Computed values

Q: What does RPBE ΔSCF on r2SCAN+rVV10 geometries give for a surface Ni atom (bonded to 5 Si, and to Al of the adsorbate; 0.1 Å below the adsorbate-free surface's top heavy atom) beside intact adsorbed AlMe2Cl on pristine NiSi(010) in the Pnma setting with b as the smallest lattice parameter (adsorbate coverage of 0.89 per nm²) (remark: its lab check passed, but had no case like this; the thin slab distorts; the surface is metastable, as it has a lower form; its calibration, in a metal, may not carry over; at best metastable, as a reacted form is lower)?
A: The Ni 2p3/2 BE (vs. E_F, one-point calibration to experiment) is 853.33 eV.

Q: What does RPBE ΔSCF on r2SCAN+rVV10 geometries give for a surface Ni atom (bonded to 6 Al and 4 Ni, and to Ta of the adsorbate; 0.1 Å below the adsorbate-free surface's top heavy atom) beside intact adsorbed TaF5 on bare NiAl(110) (coverage 1.08 per nm²) (remark: its lab check passed, but had no case like this)?
A: The Ni 2p3/2 BE (vs. E_F, one-point calibration to experiment) is 853.32 eV and the Ni 2p3/2 CLS relative to the substrate component is 0.45 eV.